DFT results

## ZrPt6Cu5 in Cmmm
r²SCAN results
unscreened Drude plasma frequency ħω_p: 5.26 eV
smallest principal Drude plasma energy ħω_p: 4.75 eV
plasmonic FOM (−Re ε/Im ε) at 633 nm: 0.14
opaque-surface solar absorptance α_sol: 37 %
visible light transmission (VLT) through a 10 nm film: 21 %
hyperbolic bandwidth: 0.00 eV

## HfMoAg in P4/nmm
r²SCAN results
unscreened Drude plasma frequency ħω_p: 4.40 eV
smallest principal Drude plasma energy ħω_p: 3.90 eV
lowest plasmon frequency: 12.05 eV
opaque-surface solar absorptance α_sol: 44 %
visible light transmission (VLT) through a 10 nm film: 14 %
hyperbolic bandwidth: 0.00 eV

## YZr6Sn4 in R-3m
r²SCAN results
unscreened Drude plasma frequency ħω_p: 3.10 eV
smallest principal Drude plasma energy ħω_p: 1.90 eV
lowest plasmon frequency: 15.71 eV
opaque-surface solar absorptance α_sol: 46 %
visible light transmission (VLT) through a 10 nm film: 29 %
hyperbolic bandwidth: 0.00 eV

## HoAu2 in I4/mmm
r²SCAN results
unscreened Drude plasma frequency ħω_p: 5.11 eV
smallest principal Drude plasma energy ħω_p: 5.03 eV
lowest plasmon frequency: 11.19 eV
opaque-surface solar absorptance α_sol: 47 %
visible light transmission (VLT) through a 10 nm film: 24 %
hyperbolic bandwidth: 0.00 eV